Calculated properties

Crystal  Symmetry  Functional  Result
tetragonal Sr3LaAgMn2O9  I4mm  r2SCAN+U  magnetization M 0.00 μ_B/atom
monoclinic NaSr2Zr2TaN6  C2/m  HSE06  theoretical direct band gap 1.92 eV; ρ 6.58 g/cc; energy above the convex hull of competing phases 59 meV per atom
orthorhombic Rb2BrCl5  Pmn21  HSE06  theoretical VBM–CBM gap 3.79 eV
cubic Ta3NbTc4 (100) surface  Im-3m  r2SCAN  surface energy σ 3.30 J m⁻²